Q: What does r2SCAN meta-GGA give for the (011) surface of La2SnO2S3 in Pnma (ending in La over S)?
A: The surface energy is 0.7 J/m^2.

Task: estimate the r²SCAN+rVV10 result for the ordered Hg$_{0.25}$Zn$_{0.75}$Se (010) surface in Pmn2$_1$, #31 (Zn$_2$Se$_2$ termination above Se).
Answer: surface energy 0.5 J/m^2

Q: What does r2SCAN meta-GGA give for the O11 P1 W3 (100) surface in P2$_1$2$_1$2$_1$, #19 (4 O (out of 6 O) termination above 2 O (out of 6 O) and O)?
A: The surface energy is 1.4 J/m^2.

Q: What does r2SCAN meta-GGA give for the Cs2 O4 Te1 (001) surface in Pnma, #62 (O termination above CsTeO)?
A: The surface energy is 0.3 J/m^2.

Q: What does r2SCAN meta-GGA give for the Ga12 O19 Sr1 (10$\bar{1}$0) surface in P6$_3$/mmc, #194 (Sr (out of SrGa$_6$O$_2$) termination above O, a half layer of O, Ga$_6$O$_2$ (out of SrGa$_6$O$_2$) and 2 O)?
A: The surface energy is 1.7 J/m^2.

Task: estimate the r2SCAN meta-GGA result for the NiAs-type NiTe (10$\bar{1}$0) surface (Te termination above 2 Ni).
Answer: surface energy 0.5 J/m^2

Task: estimate the r2SCAN meta-GGA result for the Al2 La1 Pt3 (11$\bar{2}$1) surface in P6/mmm, #191 (a half layer of Pt termination above LaPt$_2$Al$_2$).
Answer: surface energy 1.4 J/m^2

Task: estimate the r2SCAN meta-GGA result for the thiospinel CuTi$_2$S$_4$ (111) surface in Fd$\bar{3}$m, #227 (a half layer of Ti termination above Cu).
Answer: surface energy 0.8 J/m^2